According to PBEsol + a Boltzmann size-effect model, orthorhombic CaAu2 (Imma, #74) (single-crystalline, specularity parameter p = 0, average over crystal orientations) (remark: not checked against measurements; its bulk resistivity comes from a calculation that missed its lab check) has a resistivity at 295 K for a film thickness of 5 nm of 27.0 μΩ-cm, a resistivity at 295 K for a film thickness of 10 nm of 19.5 μΩ-cm, a resistivity at 295 K for a film thickness of 20 nm of 15.4 μΩ-cm and a resistivity at 295 K for a film thickness of 50 nm of 12.9 μΩ-cm.